According to HSE06, Ba2Mg2As2O (#139) has a calculated smallest direct gap of 1.038 eV.
According to HSE06, rhombohedral potassium niobium oxide (+0.8% biaxial strain in the (11-20) plane) has a calculated smallest direct gap of 4.637 eV.